{"compound": "TiAlC2", "space_group": "P4/mmm", "system": "at the lattice parameters of HfAlC2", "method": "BEEF-vdW", "remark": "without LO-TO splitting", "highest-frequency Γ mode without LO–TO splitting [cm^-1]": 498}
{"compound": "Rh5Cd", "space_group": "P4/mmm", "system": "-1.2% uniaxial strain along [110]", "method": "PBEsol", "remark": "without LO-TO splitting", "highest-frequency Γ mode without LO–TO splitting [cm^-1]": 241}
{"compound": "In2Ga2PSb3", "space_group": "Cm", "system": "at p = 1.5 GPa", "method": "PBEsol", "remark": "without LO-TO splitting", "highest-frequency Γ mode without LO–TO splitting [cm^-1]": 341}
{"compound": "β-MoGe2", "space_group": "I4/mmm", "system": "+1.5% shear strain between [001] and [100]", "method": "PBEsol", "remark": "without LO-TO splitting", "highest-frequency Γ mode without LO–TO splitting [cm^-1]": 265}
{"compound": "Rb3NbO4", "space_group": "I4/mmm", "method": "r2SCAN", "remark": "without LO-TO splitting", "highest-frequency Γ mode without LO–TO splitting [cm^-1]": 782}
{"compound": "ScAl2N3", "space_group": "I-4m2", "system": "at p = 5 GPa", "method": "PET-OMAD-S (machine-learned potential)", "remark": "without LO-TO splitting", "highest-frequency Γ mode without LO–TO splitting [cm^-1]": 758}
{"compound": "MgTaN2", "space_group": "I41/amd", "method": "PET-OMat-S (machine-learned potential)", "remark": "without LO-TO splitting", "highest-frequency Γ mode without LO–TO splitting [cm^-1]": 568}
{"compound": "K6O2S", "space_group": "P-31m", "system": "at p = 3 GPa", "method": "r2SCAN", "remark": "without LO-TO splitting", "highest-frequency Γ mode without LO–TO splitting [cm^-1]": 344}
{"compound": "Na2AgAsO4", "space_group": "I-4", "method": "BEEF-vdW", "remark": "without LO-TO splitting", "highest-frequency Γ mode without LO–TO splitting [cm^-1]": 728}
{"compound": "In3AlAs3Sb", "space_group": "Pmm2", "method": "PBEsol", "remark": "without LO-TO splitting", "highest-frequency Γ mode without LO–TO splitting [cm^-1]": 322}
{"compound": "NaRbSeO4", "space_group": "I-4", "method": "PBEsol", "remark": "without LO-TO splitting", "highest-frequency Γ mode without LO–TO splitting [cm^-1]": 843}
{"compound": "Cu2TeBr6", "space_group": "R-3", "method": "r2SCAN+D3(BJ)", "remark": "without LO-TO splitting", "highest-frequency Γ mode without LO–TO splitting [cm^-1]": 205}